Calculations on glassy Te0.65Sb0.18Ge0.17 with r2SCAN+rVV10 (remark: a learned potential made the glass; this method failed its lab check; its conductivities tend to be low) yield a thermal conductivity at 600 K from Allen-Feldman theory of 0.156 W m⁻¹ K⁻¹.
Calculations on glassy Se0.57Sb0.43 with r2SCAN+rVV10 (remark: a learned potential made the glass; this method failed its lab check; its conductivities tend to be low) yield a thermal conductivity at 100 K from Allen-Feldman theory of 0.174 W m⁻¹ K⁻¹, a thermal conductivity at 150 K from Allen-Feldman theory of 0.186 W m⁻¹ K⁻¹, a thermal conductivity at 200 K from Allen-Feldman theory of 0.191 W m⁻¹ K⁻¹, a thermal conductivity at 250 K from Allen-Feldman theory of 0.194 W m⁻¹ K⁻¹, a thermal conductivity at 400 K from Allen-Feldman theory of 0.197 W m⁻¹ K⁻¹ and a thermal conductivity at 500 K from Allen-Feldman theory of 0.197 W m⁻¹ K⁻¹.
Calculations on glassy Se0.44Ge0.26As0.17Sb0.13 with r2SCAN+rVV10 (remark: a learned potential made the glass; this method failed its lab check; its conductivities tend to be low) yield a thermal conductivity at 600 K from Allen-Feldman theory of 0.165 W m⁻¹ K⁻¹.
Calculations on amorphous Sn47Zn39In8Ge6 oxide with r2SCAN+rVV10 (remark: a learned potential made the glass; this method failed its lab check; its conductivities tend to be low) yield a thermal conductivity at 600 K from Allen-Feldman theory of 0.910 W m⁻¹ K⁻¹.
With r2SCAN+rVV10, we obtain for amorphous C48N22Si16H14 at 2.307 g/cm³ (remark: a learned potential made the glass; this method failed its lab check; its conductivities tend to be low) a thermal conductivity at 600 K from Allen-Feldman theory of 1.54 W m⁻¹ K⁻¹.
With r2SCAN+rVV10, we obtain for glassy Te0.52S0.35Ge0.13 (remark: a learned potential made the glass; this method failed its lab check; its conductivities tend to be low) a thermal conductivity at 100 K from Allen-Feldman theory of 0.121 W m⁻¹ K⁻¹, a thermal conductivity at 150 K from Allen-Feldman theory of 0.128 W m⁻¹ K⁻¹, a thermal conductivity at 200 K from Allen-Feldman theory of 0.130 W m⁻¹ K⁻¹, a thermal conductivity at 250 K from Allen-Feldman theory of 0.132 W m⁻¹ K⁻¹, a thermal conductivity at 400 K from Allen-Feldman theory of 0.133 W m⁻¹ K⁻¹ and a thermal conductivity at 500 K from Allen-Feldman theory of 0.134 W m⁻¹ K⁻¹.
Calculations on glassy silicon-hydrogen (95 at.% Si and 5 at.% H, density 2.404 g/cm³) with r2SCAN+rVV10 (remark: a learned potential made the glass; this method failed its lab check; its conductivities tend to be low) yield a thermal conductivity at 100 K from Allen-Feldman theory of 0.459 W m⁻¹ K⁻¹, a thermal conductivity at 150 K from Allen-Feldman theory of 0.603 W m⁻¹ K⁻¹, a thermal conductivity at 200 K from Allen-Feldman theory of 0.687 W m⁻¹ K⁻¹, a thermal conductivity at 250 K from Allen-Feldman theory of 0.737 W m⁻¹ K⁻¹, a thermal conductivity at 400 K from Allen-Feldman theory of 0.803 W m⁻¹ K⁻¹ and a thermal conductivity at 500 K from Allen-Feldman theory of 0.821 W m⁻¹ K⁻¹.
Calculations on glassy Hf0.65Ti0.35Ox with r2SCAN+rVV10 (remark: a learned potential made the glass; this method failed its lab check; its conductivities tend to be low) yield a thermal conductivity at 600 K from Allen-Feldman theory of 1.08 W m⁻¹ K⁻¹.
With r2SCAN+rVV10, we obtain for glassy Te0.53Ge0.27Si0.2 (remark: a learned potential made the glass; this method failed its lab check; its conductivities tend to be low) a thermal conductivity at 100 K from Allen-Feldman theory of 0.128 W m⁻¹ K⁻¹, a thermal conductivity at 150 K from Allen-Feldman theory of 0.134 W m⁻¹ K⁻¹, a thermal conductivity at 200 K from Allen-Feldman theory of 0.136 W m⁻¹ K⁻¹, a thermal conductivity at 250 K from Allen-Feldman theory of 0.137 W m⁻¹ K⁻¹, a thermal conductivity at 400 K from Allen-Feldman theory of 0.139 W m⁻¹ K⁻¹ and a thermal conductivity at 500 K from Allen-Feldman theory of 0.139 W m⁻¹ K⁻¹.
With r2SCAN+rVV10, we obtain for amorphous Hf79Ta21 oxide (remark: a learned potential made the glass; this method failed its lab check; its conductivities tend to be low) a thermal conductivity at 600 K from Allen-Feldman theory of 0.933 W m⁻¹ K⁻¹.
Calculations on glassy Hf0.53Ti0.25Si0.22Ox with r2SCAN+rVV10 (remark: a learned potential made the glass; this method failed its lab check; its conductivities tend to be low) yield a thermal conductivity at 600 K from Allen-Feldman theory of 0.932 W m⁻¹ K⁻¹.
With r2SCAN+rVV10, we obtain for glassy Zn0.75Si0.17Sn0.08O1.25 (remark: a learned potential made the glass; this method failed its lab check; its conductivities tend to be low) a thermal conductivity at 600 K from Allen-Feldman theory of 0.787 W m⁻¹ K⁻¹.
Calculations on glassy Si0.62B0.21Zr0.17O1.9 with r2SCAN+rVV10 (remark: a learned potential made the glass; this method failed its lab check; its conductivities tend to be low) yield a thermal conductivity at 600 K from Allen-Feldman theory of 0.869 W m⁻¹ K⁻¹.
Calculations on glassy Hf0.7Ga0.3O1.85 with r2SCAN+rVV10 (remark: a learned potential made the glass; this method failed its lab check; its conductivities tend to be low) yield a thermal conductivity at 600 K from Allen-Feldman theory of 0.942 W m⁻¹ K⁻¹.
Calculations on glassy silicon barium lanthanum oxynitride (Si0.61Ba0.26La0.13O1.368N0.204) with r2SCAN+rVV10 (remark: a learned potential made the glass; this method failed its lab check; its conductivities tend to be low) yield a thermal conductivity at 600 K from Allen-Feldman theory of 0.660 W m⁻¹ K⁻¹.
Calculations on glassy hafnium lanthanum oxynitride (Hf0.67La0.33O0.995N0.56) with r2SCAN+rVV10 (remark: a learned potential made the glass; this method failed its lab check; its conductivities tend to be low) yield a thermal conductivity at 100 K from Allen-Feldman theory of 0.408 W m⁻¹ K⁻¹, a thermal conductivity at 150 K from Allen-Feldman theory of 0.540 W m⁻¹ K⁻¹, a thermal conductivity at 200 K from Allen-Feldman theory of 0.637 W m⁻¹ K⁻¹, a thermal conductivity at 250 K from Allen-Feldman theory of 0.706 W m⁻¹ K⁻¹, a thermal conductivity at 400 K from Allen-Feldman theory of 0.815 W m⁻¹ K⁻¹ and a thermal conductivity at 500 K from Allen-Feldman theory of 0.847 W m⁻¹ K⁻¹.
Calculations on amorphous Hf39Al34Si27 oxide with r2SCAN+rVV10 (remark: a learned potential made the glass; this method failed its lab check; its conductivities tend to be low) yield a thermal conductivity at 600 K from Allen-Feldman theory of 0.947 W m⁻¹ K⁻¹.
With r2SCAN+rVV10, we obtain for glassy Se0.78Ge0.1Te0.07P0.05 (remark: a learned potential made the glass; this method failed its lab check; its conductivities tend to be low) a thermal conductivity at 100 K from Allen-Feldman theory of 0.118 W m⁻¹ K⁻¹, a thermal conductivity at 150 K from Allen-Feldman theory of 0.123 W m⁻¹ K⁻¹, a thermal conductivity at 200 K from Allen-Feldman theory of 0.126 W m⁻¹ K⁻¹, a thermal conductivity at 250 K from Allen-Feldman theory of 0.127 W m⁻¹ K⁻¹, a thermal conductivity at 400 K from Allen-Feldman theory of 0.128 W m⁻¹ K⁻¹ and a thermal conductivity at 500 K from Allen-Feldman theory of 0.128 W m⁻¹ K⁻¹.
With r2SCAN+rVV10, we obtain for glassy silicon aluminum oxynitride (Si0.73Al0.27O0.541N0.883) (remark: a learned potential made the glass; this method failed its lab check; its conductivities tend to be low) a thermal conductivity at 600 K from Allen-Feldman theory of 1.59 W m⁻¹ K⁻¹.
With r2SCAN+rVV10, we obtain for glassy silicon calcium oxynitride (Si0.76Ca0.24O0.67N0.726) (remark: a learned potential made the glass; this method failed its lab check; its conductivities tend to be low) a thermal conductivity at 600 K from Allen-Feldman theory of 1.25 W m⁻¹ K⁻¹.
With r2SCAN+rVV10, we obtain for glassy C-Si-N (33 at.% Si and 17 at.% N, balance C, density 2.460 g/cm³) (remark: a learned potential made the glass; this method failed its lab check; its conductivities tend to be low) a thermal conductivity at 100 K from Allen-Feldman theory of 0.455 W m⁻¹ K⁻¹, a thermal conductivity at 150 K from Allen-Feldman theory of 0.726 W m⁻¹ K⁻¹, a thermal conductivity at 200 K from Allen-Feldman theory of 0.924 W m⁻¹ K⁻¹, a thermal conductivity at 250 K from Allen-Feldman theory of 1.06 W m⁻¹ K⁻¹, a thermal conductivity at 400 K from Allen-Feldman theory of 1.28 W m⁻¹ K⁻¹ and a thermal conductivity at 500 K from Allen-Feldman theory of 1.35 W m⁻¹ K⁻¹.
Calculations on glassy silicon-nitrogen-hydrogen (43.4 at.% Si, 51.9 at.% N and 4.7 at.% H, density 2.8 g/cm³) with r2SCAN+rVV10 (remark: a learned potential made the glass; this method failed its lab check; its conductivities tend to be low) yield a thermal conductivity at 600 K from Allen-Feldman theory of 1.62 W m⁻¹ K⁻¹.
Calculations on glassy Sn0.73Al0.27O1.87 with r2SCAN+rVV10 (remark: a learned potential made the glass; this method failed its lab check; its conductivities tend to be low) yield a thermal conductivity at 100 K from Allen-Feldman theory of 0.422 W m⁻¹ K⁻¹, a thermal conductivity at 150 K from Allen-Feldman theory of 0.587 W m⁻¹ K⁻¹, a thermal conductivity at 200 K from Allen-Feldman theory of 0.708 W m⁻¹ K⁻¹, a thermal conductivity at 250 K from Allen-Feldman theory of 0.796 W m⁻¹ K⁻¹, a thermal conductivity at 400 K from Allen-Feldman theory of 0.940 W m⁻¹ K⁻¹ and a thermal conductivity at 500 K from Allen-Feldman theory of 0.985 W m⁻¹ K⁻¹.
Calculations on glassy Sn0.4In0.28Al0.25Ga0.07O1.7 with r2SCAN+rVV10 (remark: a learned potential made the glass; this method failed its lab check; its conductivities tend to be low) yield a thermal conductivity at 100 K from Allen-Feldman theory of 0.411 W m⁻¹ K⁻¹, a thermal conductivity at 150 K from Allen-Feldman theory of 0.562 W m⁻¹ K⁻¹, a thermal conductivity at 200 K from Allen-Feldman theory of 0.672 W m⁻¹ K⁻¹, a thermal conductivity at 250 K from Allen-Feldman theory of 0.752 W m⁻¹ K⁻¹, a thermal conductivity at 400 K from Allen-Feldman theory of 0.880 W m⁻¹ K⁻¹ and a thermal conductivity at 500 K from Allen-Feldman theory of 0.919 W m⁻¹ K⁻¹.
With r2SCAN+rVV10, we obtain for glassy ZnSnInOx (Zn:Sn:In = 42:37:21) (remark: a learned potential made the glass; this method failed its lab check; its conductivities tend to be low) a thermal conductivity at 100 K from Allen-Feldman theory of 0.454 W m⁻¹ K⁻¹, a thermal conductivity at 150 K from Allen-Feldman theory of 0.595 W m⁻¹ K⁻¹, a thermal conductivity at 200 K from Allen-Feldman theory of 0.691 W m⁻¹ K⁻¹, a thermal conductivity at 250 K from Allen-Feldman theory of 0.756 W m⁻¹ K⁻¹, a thermal conductivity at 400 K from Allen-Feldman theory of 0.855 W m⁻¹ K⁻¹ and a thermal conductivity at 500 K from Allen-Feldman theory of 0.884 W m⁻¹ K⁻¹.
Calculations on glassy Si0.82Al0.18O1.91 with r2SCAN+rVV10 (remark: a learned potential made the glass; this method failed its lab check; its conductivities tend to be low) yield a thermal conductivity at 600 K from Allen-Feldman theory of 1.14 W m⁻¹ K⁻¹.
With r2SCAN+rVV10, we obtain for glassy Se0.79Ga0.13In0.08 (remark: a learned potential made the glass; this method failed its lab check; its conductivities tend to be low) a thermal conductivity at 600 K from Allen-Feldman theory of 0.156 W m⁻¹ K⁻¹.
With r2SCAN+rVV10, we obtain for glassy Hf0.53Al0.39Nb0.08O1.85 (remark: a learned potential made the glass; this method failed its lab check; its conductivities tend to be low) a thermal conductivity at 100 K from Allen-Feldman theory of 0.372 W m⁻¹ K⁻¹, a thermal conductivity at 150 K from Allen-Feldman theory of 0.542 W m⁻¹ K⁻¹, a thermal conductivity at 200 K from Allen-Feldman theory of 0.677 W m⁻¹ K⁻¹, a thermal conductivity at 250 K from Allen-Feldman theory of 0.779 W m⁻¹ K⁻¹, a thermal conductivity at 400 K from Allen-Feldman theory of 0.953 W m⁻¹ K⁻¹ and a thermal conductivity at 500 K from Allen-Feldman theory of 1.01 W m⁻¹ K⁻¹.
Calculations on glassy Se0.7As0.25S0.05 with r2SCAN+rVV10 (remark: a learned potential made the glass; this method failed its lab check; its conductivities tend to be low) yield a thermal conductivity at 600 K from Allen-Feldman theory of 0.141 W m⁻¹ K⁻¹.
With r2SCAN+rVV10, we obtain for glassy C (density 2.3 g/cm³) (remark: a learned potential made the glass; this method failed its lab check; its conductivities tend to be low) a thermal conductivity at 100 K from Allen-Feldman theory of 0.463 W m⁻¹ K⁻¹, a thermal conductivity at 150 K from Allen-Feldman theory of 0.857 W m⁻¹ K⁻¹, a thermal conductivity at 200 K from Allen-Feldman theory of 1.26 W m⁻¹ K⁻¹, a thermal conductivity at 250 K from Allen-Feldman theory of 1.63 W m⁻¹ K⁻¹, a thermal conductivity at 400 K from Allen-Feldman theory of 2.46 W m⁻¹ K⁻¹ and a thermal conductivity at 500 K from Allen-Feldman theory of 2.80 W m⁻¹ K⁻¹.
Calculations on glassy Ta0.39Nb0.31Hf0.18Ge0.12O2.35 with r2SCAN+rVV10 (remark: a learned potential made the glass; this method failed its lab check; its conductivities tend to be low) yield a thermal conductivity at 100 K from Allen-Feldman theory of 0.341 W m⁻¹ K⁻¹, a thermal conductivity at 150 K from Allen-Feldman theory of 0.457 W m⁻¹ K⁻¹, a thermal conductivity at 200 K from Allen-Feldman theory of 0.541 W m⁻¹ K⁻¹, a thermal conductivity at 250 K from Allen-Feldman theory of 0.603 W m⁻¹ K⁻¹, a thermal conductivity at 400 K from Allen-Feldman theory of 0.711 W m⁻¹ K⁻¹ and a thermal conductivity at 500 K from Allen-Feldman theory of 0.747 W m⁻¹ K⁻¹.
With r2SCAN+rVV10, we obtain for glassy Zn0.36Sn0.3Ga0.29In0.05O1.47 (remark: a learned potential made the glass; this method failed its lab check; its conductivities tend to be low) a thermal conductivity at 100 K from Allen-Feldman theory of 0.452 W m⁻¹ K⁻¹, a thermal conductivity at 150 K from Allen-Feldman theory of 0.599 W m⁻¹ K⁻¹, a thermal conductivity at 200 K from Allen-Feldman theory of 0.699 W m⁻¹ K⁻¹, a thermal conductivity at 250 K from Allen-Feldman theory of 0.769 W m⁻¹ K⁻¹, a thermal conductivity at 400 K from Allen-Feldman theory of 0.876 W m⁻¹ K⁻¹ and a thermal conductivity at 500 K from Allen-Feldman theory of 0.909 W m⁻¹ K⁻¹.